a-SiO2/a-InGaZnO4 stack, O vacancy with added N (charge -1; at the interface; nearest its centre are N at 0.0 Å, Si at 1.7 Å and Ga at 1.9 Å) in a stack; PBEsol on HSE06 geometries (remark: atoms' shifts narrowly missed their lab check; one small model of the interface; includes a wider rearrangement of the stack); Si 2p ΔBE due to the defect (initial state, single atom, r = 1.7 Å from the defect centre) -0.04 eV; Ga 2p ΔBE due to the defect (initial state, single atom, r = 1.9 Å from the defect centre) -0.35 eV; Zn 2p ΔBE due to the defect (initial state, single atom, r = 2.0 Å from the defect centre) -0.04 eV; In 3d ΔBE due to the defect (initial state, single atom, r = 2.2 Å from the defect centre) 0.06 eV; defect-induced initial-state O 1s binding-energy shift for one atom 2.8 Å from the defect center (3rd highest value among 3 site types at that distance) -0.27 eV; ground-state (initial-state) O 1s binding-energy shift due to the defect, averaged over 2 atoms 2.8 Å from the defect's centre, 2nd highest in value of the 3 sorts at that distance -0.19 eV
Ga-site-doped GaN (P63mc, [Hf]/([Hf]+[Ga]) = 2.78%, N_Hf = 1.2×10²¹ cm⁻³), regularly spaced neutral dopants, constrained to the pristine r2SCAN cell, no SO coupling; TASK on r²SCAN geometries (remark: the same calculation in HSE06 missed its lab check); c-axis electron conductivity mass of the pristine host under equivalent rigid-band n-type doping 0.409 m0; basal-plane (⊥ c) electron conductivity mass of the pristine host under equivalent rigid-band n-type doping 0.465 m0
Mg/Mo-codoped HfO2 in the antipolar Pbca phase, 6.25 cation% Mg and 6.25 cation% Mo, fully relaxed Hf28Mg2Mo2O64 supercell, one special quasi-random structure; r²SCAN+rVV10; ECN(O) 3.3; d_mean(O), bond length 2.111 Å
gas-phase reaction Hf(CH3O)3Cp + Si(OH)2(OSiH3)2 → Hf(OSi(OH)(OSiH3)2)(CH3O)2Cp + CH3OH, second reactant: a molecular model of a geminal silanol; surface modeled: silica; transition-state theory with Eckart tunneling on ωB97M-V//ωB97X-D3(BJ) (remark: not checked against measurements; overstated, as the saddle lies below the reactants); log10 of the reaction efficiency k/k_coll at 100 °C in the high-pressure limit -2.2
reaction NiCp(NO)* → Ni(Cp)* + NO* on Al/Ni-terminated NiAl(110) precovered with 3.0 (Cp) per nm², A = 1.64 nm²; rev-vdW-DF2 (remark: this method missed its lab check on clean surfaces' barriers; the clean surface's cell may differ in width); ETS(covered) − ETS(clean), both relative to the gas phase 0.84 eV
Ca/Ta co-substituted Pca2₁ HfO2 (Ca on 6.25% of cation sites, Ta on 12.5% of cation sites), zero stress, single Hf26Ta4Ca2O64 SQS cell, homogeneous polarization switching with polar and spacer layers interchanged; r²SCAN+rVV10; volume per cation site at the transition state 35.25 Å^3; calculated energy gap (at the transition state) 4.35 eV
hexagonal molybdenum phosphide MoP [P-6m2, #187], Cr solute, chemical-potential range limited by precipitation of the pure elements or by vacancies forming spontaneously, without other compounds as competing phases; PBEsol on r²SCAN geometries (remark: not checked against measurements); Q_int (equilibrium, Mo-rich, from the most stable site) 5.32 eV; Q_int (equilibrium, P-rich, from the most stable site) 6.85 eV
monoclinic ZrO2, Sr substitutional on Zr, charge -1, spin 1/2, about C1 symmetry, nucleus: O with 1 O at 2.09 Å and 4 Zr at 2.20 to 2.44 Å, 2.09 Å from the atom with the most spin; DD-PBE0 on HSE06 geometries (remark: this charge is never the stable one); isotropic hyperfine parameter a for ¹⁷O -75.0 MHz; uniaxial hyperfine constant b of the oxygen-17 nucleus (A∥ = a + 2b) -67.1 MHz; nuclear quadrupole coupling constant of ¹⁷O -6.41 MHz; Voronoi spin population of the atom 0.414 electrons
an O vacancy with added F near the interface of Al2O3 on In0.5Ga0.5As(110), 0.3 Å into the amorphous Al2O3 from interface 1, the upper (110) face of In0.5Ga0.5As against Al2O3; HSE06 (remark: one site in one model; this method missed its lab check); isotropic 69Ga hyperfine parameter at the most spin-polarized atom in charge state 0 1070.4 MHz
monoclinic tungsten oxide WO3 [P21/c, #14], Ir substitutional on W; r²SCAN with HSE06 band edges (remark: spin-orbit coupling matters here, and is left out; less sure for a partly filled d or f shell; a charge may not be stable; the host's gap is unsure); (+/2+) thermodynamic transition level above the valence band edge 1.09 eV; (+/2+) thermodynamic transition level below the conduction band edge 2.01 eV; (0/+) thermodynamic transition level above the valence band edge 1.11 eV; (0/+) thermodynamic transition level below the conduction band edge 1.99 eV
Mo [Im-3m], Al-Cl pair (Al on Mo's site and Cl on Mo's site), 108-site supercell, 4.15 Å apart, on lattice sites 4.46 Å apart, sharing 2 host neighbours; r2SCAN; closest Cl-Mo contact 2.49 Å; Cl off-site displacement 0.44 Å
Si, substitutional Zn dopant paired with a substitutional S dopant, charge +1, spin 1/2, about Cs symmetry, nucleus: Si with 4 Si at 2.35 to 2.37 Å, 2.36 Å from the atom with the most spin, mean of 2 alike; r²SCAN on HSE06 geometries (remark: probably depends on the cell's size); Voronoi spin population of the atom 0.033 electrons
vapor-phase conversion of InCl3 and SiH2I2 into InCl2I and SiH2ClI by exchange of ligands; r²SCAN-D4//ωB97X-D3(BJ) (remark: not checked against measurements); 298 K reaction enthalpy -44.3 kJ/mol
a-GaZnO (Ga:Zn = 1:1), Ga atom (bonded to 4 O; 3.59 Å from the defect) at interstitial H (charge +1; as a hydroxyl; nearest metals Zn at 2.3 Å, Zn at 2.4 Å, Zn at 2.4 Å, Zn at 2.6 Å and Ga at 3.6 Å); HSE06 on r²SCAN geometries (remark: such values missed their lab check; a learned potential made the glass); C_Q(⁷¹Ga) -28.1 MHz
clean Al(111), Xe atom (no bond to the surface) of reacted XeF2 (split into Xe (with no bond to the surface) and 2 × F (on Al)), areal coverage of 0.91 per square nanometer; r²SCAN ΔSCF on r²SCAN+rVV10 geometries (remark: not checked against measurements; other products may be lower); Xe 3d5/2 BE shift from Xe with 2 bonded F neighbors in XeF2 vapor (WF of the adsorbate-free surface added) -5.30 eV; xenon 3d5/2 chemical shift (initial-state part, relative to xenon bonded to 2 F in XeF2 vapour, after adding the work function of the surface without adsorbates) -3.71 eV; final-state (FS) term of the Xe 3d5/2 CLS (ref. Xe bound to 2 F in XeF2 gas, adsorbate-free surface WF added) -1.59 eV
gallium nitride GaN, Zn substitutional on Ga paired with a Cd substitutional on Ga, charge 0, spin 1, about C1 symmetry, nucleus: Ga with 4 N at 1.94 to 1.95 Å, 4.77 Å from the atom with the most spin; HSE06; ⁶⁹Ga quadrupolar coupling constant CQ 11.2 MHz; quadrupolar asymmetry parameter ηQ 0.08; Voronoi spin population of the atom -0.006 electrons; Ns↑ − Ns↓ in the atom's PAW sphere -0.004 electrons; PAW-sphere p spin population of the atom -0.008 electrons; d-projected spin magnetization within the atom's PAW sphere 0.007 electrons